Calculated properties

gaseous Pt(CO)3(CNMe), name: tricarbonyl(methyl isocyanide)platinum
functional: binary-encounter-Bethe (BEB) theory on Hartree-Fock orbitals with an ωB97M-V threshold
remark: not checked against measurements
electron-impact ionization rate coefficient (Maxwellian electrons, kT = 2 eV): 6.1e-16 m³/s
electron-impact ionization rate coefficient (Maxwellian electrons, kT = 3 eV): 4e-15 m³/s
electron-impact ionization rate coefficient (Maxwellian electrons, kT = 5 eV): 2.3e-14 m³/s
electron-impact ionization rate coefficient (Maxwellian electrons, kT = 10 eV): 1.2e-13 m³/s

otherwise uncovered (110) surface of AlAs, reaction H2(g) + CH3* → H* + CH4(g) (exchange with a surface group; the molecule's H atom bonds to the surface group's C atom, and the rest of the molecule stays on the surface) at a surface Al atom, neighbouring As site occupied by H, cell area 1.36 nm²
functional: RPBE//r2SCAN+rVV10
remark: not checked against measurements
adsorption energy before reaction (negative if bound): 0.07 eV
reaction energy (from the separated reactants to the separated products): -0.08 eV
reaction energy (from the separated reactants to the adsorbed products, before desorption): 0.08 eV
desorption energy of the gaseous product: -0.15 eV

non-crystalline In–Ga–Zn oxide with [In]:[Ga]:[Zn] = 2:1:3, O atom (bonded to 1 Ga and 2 Zn at 1.80 to 1.92 Å), defect-free, melt-quenched sample 7
functional: r2SCAN with semicore states
remark: such values missed their lab check; a learned potential made the glass
quadrupole coupling C_Q of ¹⁷O: 5.19 MHz

2H-MoSe2 (P63/mmc) with O on 2.08% of the Se sites (6.7×10²⁰ cm⁻³), bulk layered crystal, periodic array of neutral dopants, at the undoped r2SCAN+rVV10 lattice, no spin-orbit coupling
functional: HSE06 on r2SCAN+rVV10 geometries
remark: not checked against measurements
shift on doping of the lowest level into which the conduction band edge splits: 0.014 eV
spectral weight of the lowest level into which the conduction band edge splits: 61 %
shift on doping of the second-lowest level into which the conduction band edge splits: 0.087 eV
spectral weight of the second-lowest level into which the conduction band edge splits: 36 %

AlH(acac)(ads) → AlH(ads) + acac(ads) on Pt(111), acac: acetylacetonate
functional: harmonic transition-state theory on r2SCAN+rVV10//rev-vdW-DF2
remark: the same calculation in rev-vdW-DF2 missed its lab check on barriers; a pose with a barely broken bond is lower; DFT didn't follow the whole path
log10 of the forward rate constant in s⁻¹ (200 °C): -0.3
log10 of the forward rate constant in s⁻¹ (300 °C): 2.3
log10 of the forward rate constant in s⁻¹ (400 °C): 4.1

orthorhombic NiSi [Pnma, No. 62], (1 0 0) surface, MnP structure type, b < a < c setting, 15.3 Å thick slab, 1×1 relaxation cell, cut across an interplanar spacing of 0.73 Å, both faces Si-terminated
functional: r2SCAN meta-GGA
remark: may depend on the slab's thickness
work function: 4.93 eV
observed: NiSi (Pnma): work function 4.84 eV (approximate value)

the reaction MoCl4* + H* → MoCl3* + HCl* on Si-terminated Mo5Si3(110)
functional: rev-vdW-DF2
remark: this method missed its lab check; a bond is so stretched that an adsorbate may be little more than its pieces; the barrier may be far too high, as the path may not begin at the reactant's lowest pose; the path may not begin at the reactant's pose; only an estimate, as no saddle converged; further bonds break past the saddle
activation barrier from the separately adsorbed reactants: 2.04 eV

(001)-(2×1) surface of Ge, clean away from the reaction site, reaction SnH2* → SnH* + H* (decomposition of an adsorbed fragment; the group's H moves to a surface Ge atom that is two bonds from its site) bridging the two atoms of one dimer (Ge and Ge), surface cell area 2.56 nm²
functional: r2SCAN+rVV10
remark: this method missed its lab check on barriers
activation barrier: 0.47 eV
reverse barrier: 1.45 eV

W(110) (clean surface), Cl atom (bonded to Al, and to W of the surface; one of 2 alike) of intact adsorbed AlCl3, adsorbed at an areal density of 0.88/nm²
functional: PBEsol ΔSCF on r2SCAN+rVV10 geometries
remark: not checked against measurements; at best metastable, as a reacted form is lower
core-level Cl 2p3/2 binding-energy shift (relative to Cl bonded to Al in gaseous AlCl3, after adding the adsorbate-free surface's work function): -2.50 eV

reaction Mo(N(CH3)2)* + H* → Mo* + HN(CH3)2* on Mo/Si-terminated tetragonal MoSi2(110)
functional: harmonic transition-state theory on RPBE//rev-vdW-DF2
remark: the saddle is only one stage's, and another may be higher; DFT didn't follow the whole path
log10 of the forward rate constant in s⁻¹ (200 °C, per site at unit coverages): -0.4
log10 of the forward rate constant in s⁻¹ (300 °C, per site at unit coverages): 1.8
log10 of the forward rate constant in s⁻¹ (400 °C, per site at unit coverages): 3.3
log10 of the backward rate constant in s⁻¹ (300 °C, per site at unit coverages): 9.0

zinc-blende CdS, Rh_{Cd} defect
functional: DD-RSH-CAM
distance from the Rh atom to its nearest neighbour, S (charge +2): 2.25 Å
displacement of the Rh atom from the lattice site (charge +2): 0.08 Å
distance from the Rh atom to its nearest neighbour, S (charge +1): 2.31 Å
displacement of the Rh atom from the lattice site (charge +1): 0.02 Å
distance from the Rh atom to its nearest neighbour, S (charge 0): 2.46 Å
displacement of the Rh atom from the lattice site (charge 0): 0.03 Å

β-Ga2O3 (010) surface without adsorbates, surface Ga atom (bonded to 4 O, and to Cl of the adsorbate; 0.3 Å below the adsorbate-free surface's top heavy atom) beside reacted HfCl4 (split into Cl3Hf (on Ga and O) and Cl (on Ga)), adsorbed at an areal density of 0.73/nm²
functional: r2SCAN ΔSCF on r2SCAN+rVV10 geometries
remark: its lab check passed, but had no case like this; the surface is metastable, as it has a lower form; other products may be lower
core-level Ga 2p3/2 binding-energy shift (relative to the substrate's own line): 0.14 eV
initial-state part of the Ga 2p3/2 shift (relative to the substrate's own line): 0.18 eV
final-state (screening) part of the Ga 2p3/2 shift (relative to the substrate's own line): -0.04 eV

orthorhombic ZrSi2 [Cmcm, No. 63], O_{i} defect
functional: GGA-PBEsol
remark: not checked against measurements
formation energy relative to that of O's most stable site (extreme Si-rich limit, where a native defect costs no energy): 0.71 eV

reaction of HOCl with SiH(SiH3)2(OSiH3) in water to give HCl and SiH(SiH3)(OSiH3)2, un-ionized molecules at 1 M in pure water, without explicit solvation
functional: ωB97M-V/C-PCM//B3LYP-D4
remark: checked against only a few measurements
Gibbs energy of reaction at 25 °C: -448.3 kJ/mol

monolayer Ga2S2Se in the α-In2Se3 structure with atomic sequence S–Ga–S–Ga–Se from bottom to top, relaxed from a polar seed structure with metal-anion tetrahedra below and octahedra above
functional: GGA-PBEsol
remark: not checked against measurements
valence band maximum relative to the vacuum above: -5.992 eV
conduction band minimum relative to the vacuum above: -5.040 eV

amorphous In-Zn oxide (In:Zn = 2:1), Zn atom (bonded to 4 O; to 5 O without the defect; 2.41 Å from the defect) at an O vacancy (charge +2; the missing O was bonded to 3 In and 1 Zn; nearest metals In at 2.0 Å, Zn at 2.4 Å, In at 2.5 Å, In at 2.6 Å and Zn at 3.2 Å)
functional: r2SCAN meta-GGA
remark: not checked against measurements; a learned potential made the glass; without the cell's charged background, about 0.2 eV higher per unit of positive charge; with the core hole its sign may differ
initial-state Zn 1s binding-energy shift (relative to its element's mean in the defect-free film): 0.23 eV
initial-state Zn 1s binding-energy shift (relative to the same atom without the defect): 0.14 eV